{"compound": "orthorhombic AsBi3Se2Te4", "space_group": "Imm2", "method": "HSE06", "calculated electronic band gap [eV]": 0.00}
{"compound": "tetragonal Ge2NiZr", "space_group": "P4/nmm", "method": "PBEsol", "ΔH_f [eV atom⁻¹]": -0.66}